Simulation summary

Within DFT-PBE, monoclinic Sc3InO6 [Pc] is found to have a mixing energy relative to In2O3 and Sc2O3 in the Pbcn structure of 11.29 meV atom⁻¹.